crystal, space group, functional, effective mass of electrons [mₑ]
Al1 F6 Tl1, R-3, r2SCAN meta-GGA, 0.74